Relaxed structures from a DFT study of the aqueous cleavage of the Ga-As bond of Ga(OH)2(H2O)-AsH2 (a cluster model of GaAs) by acid hydrolysis with H3O⁺; 1 further explicit water, hydrolysis

They can include metastable forms and fragments. Learned potentials proposed many of the starting structures.

The products' complex (1 As, 1 Ga, 11 H and 5 O atoms, charge +1, singlet), relaxed in B3LYP-D4 in a continuum of water:
18
pbc="F F F"
O -2.651 0.371 0.839
Ga -0.913 0.832 -0.221
O -1.21 -0.573 -1.354
O 0.049 0.313 1.443
As 2.104 -2.052 0.348
O -1.433 2.583 -0.246
O 0.992 1.24 -1.026
H -3.042 -0.493 0.622
H -0.511 -0.662 -2.019
H -0.526 -0.028 2.152
H 1.612 0.489 -0.995
H 3.438 -2.621 0.801
H 1.488 -3.401 0.019
H -3.368 1.023 0.751
H 2.56 -1.776 -1.076
H -0.793 3.147 -0.704
H 0.743 -0.38 1.28
H 1.46 1.987 -0.615
